{"formula": "WTi2VO8", "sg": "Cmm2", "case": "neutral O-site vacancy (v_O) (site 1 of 4), 24 atoms/cell", "xc": "PBE", "mean outward shift of the defect site's first shell of neighbours [Å]": 0.315, "largest shift of a host atom [Å]": 0.395}
{"formula": "cubic Li2S", "xc": "r²SCAN", "formation energy [eV/atom]": -1.54, "expt.": "formation enthalpy = -106.9 kcal/mol (298 K)"}